Relaxed structures from a DFT study of the gas-phase ligand exchange Hf(N(CH3)2)4 + AlCl3 → Hf(N(CH3)2)3Cl + Al(N(CH3)2)Cl2

They can include metastable forms and fragments. Learned potentials proposed many of the starting structures.

The products' complex (1 Al, 8 C, 3 Cl, 24 H, 1 Hf and 4 N atoms, singlet), relaxed in ωB97X-D3(BJ):
41
pbc="F F F"
Hf -0.581 -0.382 -0.117
C 1.732 0.755 1.711
H 1.771 -0.299 2.023
H 2.729 1.188 1.895
H 0.993 1.265 2.347
N 1.358 0.873 0.286
C 1.246 2.297 -0.063
H 2.184 2.834 0.165
H 0.43 2.772 0.509
H 1.037 2.419 -1.131
C -2.861 1.047 -1.147
H -3.137 2.111 -1.016
H -3.473 0.625 -1.965
H -3.152 0.511 -0.227
N -1.437 0.888 -1.413
C -1.026 1.478 -2.67
H 0.037 1.278 -2.868
H -1.609 1.067 -3.515
H -1.169 2.575 -2.668
C 1.509 -2.766 0.099
H 0.66 -3.465 0.168
H 1.736 -2.383 1.105
H 2.401 -3.314 -0.246
N 1.18 -1.656 -0.818
C 0.908 -2.191 -2.17
H 0.5 -1.401 -2.819
H 0.173 -3.006 -2.115
H 1.832 -2.562 -2.642
C -1.928 1.126 2.284
H -2.044 1.896 1.504
H -2.94 0.863 2.652
H -1.382 1.592 3.128
N -1.227 -0.026 1.764
C -1.022 -1.07 2.746
H -0.488 -1.928 2.298
H -1.981 -1.467 3.13
H -0.423 -0.719 3.609
Al 2.445 -0.236 -0.781
Cl -1.926 -2.385 -0.445
Cl 4.269 -0.804 0.132
Cl 2.675 0.601 -2.719

An intermediate (1 Al, 8 C, 3 Cl, 24 H, 1 Hf and 4 N atoms, singlet), relaxed in ωB97X-D3(BJ):
41
pbc="F F F"
Hf -0.006 -0.336 0.023
C 0.128 1.233 2.471
H -0.35 0.315 2.85
H 0.535 1.768 3.344
H -0.641 1.866 1.997
N 1.191 0.897 1.499
C 1.804 2.13 0.976
H 2.315 2.687 1.781
H 1.033 2.778 0.53
H 2.55 1.883 0.209
C -2.137 1.841 -0.418
H -2.064 2.883 -0.045
H -2.867 1.845 -1.251
H -2.559 1.222 0.39
N -0.847 1.324 -0.839
C -0.308 2.085 -1.947
H 0.664 1.683 -2.27
H -0.982 2.06 -2.826
H -0.157 3.152 -1.685
C 0.889 -2.559 -1.88
H 0.682 -2.609 -2.967
H 0.035 -3.013 -1.351
H 1.776 -3.187 -1.674
N 1.096 -1.194 -1.434
C 2.221 -0.553 -2.085
H 2.408 0.446 -1.656
H 2.051 -0.425 -3.172
H 3.152 -1.132 -1.945
C -2.49 -1.608 -0.737
H -1.986 -1.191 -1.628
H -2.651 -2.687 -0.928
H -3.483 -1.122 -0.674
N -1.694 -1.385 0.458
C -2.303 -1.929 1.649
H -1.673 -1.743 2.531
H -2.446 -3.024 1.573
H -3.298 -1.479 1.841
Al 2.412 -0.363 2.204
Cl 4.103 -0.473 0.948
Cl 2.798 -0.008 4.246
Cl 1.1 -2.078 1.891

An intermediate (1 Al, 8 C, 3 Cl, 24 H, 1 Hf and 4 N atoms, singlet), relaxed in ωB97X-D3(BJ):
41
pbc="F F F"
Hf -0.008 -0.325 -0.108
C -0.197 0.931 2.675
H -0.488 -0.091 2.959
H 0.167 1.446 3.578
H -1.096 1.46 2.318
N 0.852 0.89 1.628
C 1.323 2.255 1.318
H 1.819 2.707 2.195
H 0.485 2.903 1.025
H 2.047 2.224 0.494
C -0.6 1.45 -2.583
H -1.591 1.492 -3.075
H -0.064 2.386 -2.838
H -0.05 0.608 -3.025
N -0.739 1.282 -1.145
C -1.564 2.336 -0.59
H -1.693 2.221 0.497
H -1.124 3.339 -0.762
H -2.577 2.343 -1.039
C 2.247 -0.316 -2.071
H 3.269 -0.636 -1.8
H 2.139 0.731 -1.736
H 2.162 -0.319 -3.175
N 1.242 -1.163 -1.452
C 1.412 -2.564 -1.774
H 0.618 -3.17 -1.311
H 2.384 -2.948 -1.41
H 1.365 -2.736 -2.867
C -1.765 -2.825 0.563
H -0.793 -3.31 0.399
H -2.087 -3.077 1.592
H -2.489 -3.285 -0.138
N -1.683 -1.389 0.365
C -2.988 -0.769 0.505
H -2.929 0.319 0.36
H -3.416 -0.951 1.51
H -3.71 -1.159 -0.238
Al 2.267 -0.237 2.209
Cl 3.942 0.07 0.96
Cl 2.637 -0.019 4.272
Cl 1.272 -2.106 1.715
